First-principles data

Q: What does TPSS give for CrTaC [P3m1]?
A: The DOS within ~0.2 eV of E_F is 0.436 states/eV per atom and the mean Fermi velocity ⟨v_F⟩ is 3.907 10⁵ m/s.

Q: What does OFR2 give for WZr [Fd-3m]?
A: The DOS within ~0.2 eV of E_F is 1.157 states/eV per atom and the mean Fermi velocity ⟨v_F⟩ is 5.139 10⁵ m/s.

Task: estimate the r²SCAN result for Co2CaSiSb [I4mm] (ε_biax = +2.4% in the (001) plane, all other strains zero).
Answer: DOS within ~0.2 eV of E_F 0.680 states/eV per atom, energy difference ΔE with respect to the unstrained lattice 13.92 meV/atom and ⟨σ_∥⟩ (tension positive) 5.081 GPa

Q: What does AM05 give for Ir3Co2Ti3 [P-62m] (-1.2% [0001] uniaxial strain)?
A: The DOS within ~0.2 eV of E_F is 0.977 states/eV per atom.

Q: What does r²SCAN give for IrCoLuGe2 [I-4m2] (ε_biax = +1.5% in the (001) plane, all other strains zero)?
A: The DOS within ~0.2 eV of E_F is 0.396 states/eV per atom, the energy difference ΔE with respect to the unstrained lattice is 8.029 meV/atom and the ⟨σ_∥⟩ (tension positive) is 5.040 GPa.

Q: What does optB88-vdW give for WVP2 [Imm2]?
A: The DOS within ~0.2 eV of E_F is 0.532 states/eV per atom and the mean Fermi velocity ⟨v_F⟩ is 3.709 10⁵ m/s.

Q: What does HSE12 give for NbTaCN [Pmm2]?
A: The DOS within ~0.2 eV of E_F is 0.392 states/eV per atom and the mean Fermi velocity ⟨v_F⟩ is 4.808 10⁵ m/s.

Task: estimate the HSE06 result for Zn2CoY3 [P4/mmm].
Answer: DOS within ~0.2 eV of E_F 0.530 states/eV per atom, electron spin polarization in an energy window around E_F -4.06 %, G_VRH 40.60 GPa, Young's modulus E in the Hill approximation 100.1 GPa, stiffness matrix element C11 105.4 GPa and stiffness matrix element C12 37.70 GPa

Q: What does rVV10 give for InNbTa [I4mm]?
A: The DOS within ~0.2 eV of E_F is 0.793 states/eV per atom and the mean Fermi velocity ⟨v_F⟩ is 3.524 10⁵ m/s.

Task: estimate the PBEsol result for BiSnCaBa [Pmmm].
Answer: DOS within ~0.2 eV of E_F 0.492 states/eV per atom and mean Fermi velocity ⟨v_F⟩ 7.620 10⁵ m/s

Q: What does HISS give for MgCoSb [F-43m]?
A: The DOS within ~0.2 eV of E_F is 0.547 states/eV per atom, the mean Fermi velocity ⟨v_F⟩ is 7.370 10⁵ m/s, the G_VRH is 48.75 GPa, the Young's modulus E in the Hill approximation is 126.4 GPa, the stiffness matrix element C11 is 176.3 GPa and the stiffness matrix element C12 is 66.77 GPa.

Q: What does WC give for SrAs3 [C2/m]?
A: The DOS within ~0.2 eV of E_F is 0.112 states/eV per atom.